Calculated properties

r²SCAN gives H|Ge1Si1|F at +0.5% strain with 5×10¹² electrons per cm² a Stark shift of Eg of 13 meV.
LDA (charged gate) gives CN|Si6|H at −3% strain with 11×10¹² electrons per cm² a Stark shift of Eg of -60 meV, a gate bias (VG) of -3.01 V and a CET of 1.81 nm.